crystal  symmetry  system  functional  remark  strong-absorption onset (α = 10 μm⁻¹) [eV]  reflectivity at 589 nm [%]  n(589 nm)  extinction coefficient κ (λ = 589 nm)  n(193 nm)  extinction coefficient κ (λ = 193 nm)  expt.
zinc-blende MgSe  F-43m  -3% biaxial strain in the (001) plane  PBEsol  -  3.872  17.66  2.450  0.000  2.411  1.598  unstrained MgSe (rock salt, Fm-3m): refractive index 2.44 (at 589 nm)
MgGa$_{2}$SnN$_{4}$  Amm2, no. 38  -  MS1  -  2.759  19.55  2.547  0.289  2.588  1.254  -
ordered AgIn0.25Ga0.25Al0.5S2  No. 38  -  HSE06  -  4.012  17.36  2.428  0.013  2.535  1.265  -
SrAsH  R3m, no. 160  biaxially strained by -0.75% in the (0001) plane  r²SCAN-L  -  2.058  29.41  3.277  0.527  1.740  1.814  -
Al$_{2}$SeSCl$_{2}$  Pm, no. 6  +2.4% strain along [010], no Poisson relaxation  TASK  -  6.097  8.755  1.841  0.000  2.541  0.217  -
Te$_{2}$O$_{2}$SeS  Pm, no. 6  biaxially strained by +1% in the (001) plane  rev-vdW-DF2  doubtful: it relaxed to a cell whose proportions differ from the given one's by over 8%  1.792  46.53  4.913  1.337  1.027  1.427  -
CsMg3ZnPAs2  Pmm2  -1% biaxial strain in the (010) plane  HSE06  -  2.965  25.52  3.039  0.096  1.327  2.230  -
MgCdZnSe3  P63mc  -  PBEsol  -  2.683  23.07  2.825  0.242  2.063  2.148  -
hafnium disulfide (HfS$_{2}$)  P6$_{3}$/mmc, no. 194  -  MS-PBEl  -  1.633  32.30  3.086  1.240  2.530  1.743  HfS2 (P-3m1): refractive index 2.49
Fr2TeCl6  Fm-3m  +1.6% biaxial strain in the (110) plane  PBEsol  -  2.939  15.10  2.271  0.000  1.433  0.138  -
AlGeP  P3m1, no. 156  -  rSCAN  -  2.526  32.28  3.629  0.093  1.309  2.834  -
wurtzite-derived Mg$_{2}$PN$_{3}$  -  -0.75% uniaxial deformation along [001]  r2SCAN  -  5.674  11.50  2.026  0.000  2.683  0.492  -